Simulation summary

DFT (r2SCAN) gives Sn3Sr4O10 (102) in I4/mmm, #139 (outermost layer SnO2, subsurface SrO, SrO, SnO2 and SrO, from the bulk band edges) an electron affinity of 2.66 eV.
r2SCAN with HSE06 band edges gives F on O's site in YScO2(O2) in Cm (site 2a at 0.59 0 0.76) a transition level above valence band (+1/0) of 1.83 eV, a transition level below conduction band (+1/0) of 3.62 eV, a transition level above valence band (0/-1) of 1.98 eV and a transition level below conduction band (0/-1) of 3.47 eV.
hybrid DFT (HSE06) gives S on F's site in AlF3 in Cmcm (site 16h at 0.18 0.11 0.53) (remark: further charges may be stable) a transition level above valence band (0/-1) of 6.40 eV and a transition level below conduction band (0/-1) of 3.85 eV.
r2SCAN+rVV10 with HSE06 band edges predicts that chlorine substituting for selenium in In4Se3 (tetraindium triselenide) in Pnnm, #58 (site 4g at 0.34 0.42 0, in the growth that favours it most) has a formation energy with Fermi level in mid gap of 0.12 eV.
r2SCAN with HSE06 band edges gives zirconium substituting for lanthanum in WCoLa3O6S3 in P6_3/m, #176 (in the growth that favours it most) (remark: further charges may be stable) a formation energy with Fermi level in mid gap of 1.83 eV.
DFT (r2SCAN) gives the (001) surface of Hf3Ni4Sb4 in I-42m (ending in half a plane of Ni over HfSb2, from the bulk band edges) an ionization energy of 4.75 eV.
DFT (r2SCAN) predicts that hafnium diffusing interstitially in diamond-cubic silicon (q=+1, unpaired electrons: 3) (remark: If the spin changes on the way, to 1 unpaired electrons, the barrier in r2SCAN could be as low as 2.18 eV; If the spin changes on the way, to 1 unpaired electrons, the barrier in HSE06 could be as low as 2.21 eV) has a migration barrier (in all three dimensions) of 2.47 eV.
DFT (r2SCAN) gives a random alloy of Pd3Si0.75P0.25 in Pnma a mean nearest neighbour distances (Pd–Si) of 2.44 Å and a mean nearest neighbour distances (Pd–P) of 2.42 Å.
hybrid DFT (HSE06) gives F on O's site next to a vacancy of O in ZrSiO4 in I41/amd a metastable transition level above valence band (+3/+2) of 4.28 eV, a metastable transition level below conduction band (+3/+2) of 2.18 eV, a metastable transition level above valence band (+2/+1) of 2.36 eV, a metastable transition level below conduction band (+2/+1) of 4.10 eV, a metastable transition level above valence band (+1/0) of 5.52 eV and a metastable transition level below conduction band (+1/0) of 0.94 eV.
r2SCAN+rVV10 predicts that La4GeSe3 in I4/mmm, #139 has a volume of 28.8 Å³ per atom.
r2SCAN+rVV10 predicts that BiSbTe3 (100) in P2_1/m, #11 (outermost layer Te, subsurface SbTe) has a surface energy of 0.38 J/m².
r2SCAN+rVV10 with HSE06 band edges predicts that tin substituting for bismuth in BiCa2F in P2_1/c, #14 (in the growth that favours it most) (remark: further charges may be stable) has a formation energy with Fermi level at valence band top (charge +1) of 0.81 eV, a formation energy with Fermi level at valence band top (charge 0) of 0.54 eV and a formation energy with Fermi level at valence band top (charge -1) of 1.12 eV.
r2SCAN with HSE06 band edges gives F on O's site in scheelite SrWO4 in I41/a a zero phonon line (hole capture at charge 0) of 4.21 eV, a relaxation energy (hole capture at charge 0) of 1.20 eV, a mean phonon energy (hole capture at charge 0) of 62 meV, a lower bound on the Huang Rhys factor (hole capture at charge 0) of 19.3, a classical barrier to nonradiative capture (hole capture at charge 0) of 1.88 eV and an emission peak if radiative (hole capture at charge 0) of 3.01 eV.
DD-RSH-CAM gives a vacant nitrogen site in Si2CN4 in Aea2, #41 (site 8b at 0.03 0.09 0.06) (remark: further charges may be stable) a zero phonon line (hole capture at charge 0) of 3.90 eV, a relaxation energy (hole capture at charge 0) of 1.77 eV, a mean phonon energy (hole capture at charge 0) of 74 meV, a lower bound on the Huang Rhys factor (hole capture at charge 0) of 23.8, a classical barrier to nonradiative capture (hole capture at charge 0) of 0.64 eV and an emission peak if radiative (hole capture at charge 0) of 2.13 eV.
hybrid DFT (HSE06) predicts that a hafnium–calcium defect pair (Hf_Y–Ca_Y) in cubic yttrium oxide has a net spin moment (charge +1) of 1 μB, a net spin moment (charge 0) of 0 μB and a net spin moment (charge -1) of 1 μB.
DFT (r2SCAN) gives Zn2AgMg8 (010) in C2/m, #12 (outermost layer Zn2AgMg8, subsurface Zn2AgMg8) a tensile surface stress averaged over directions of 0.9 N/m.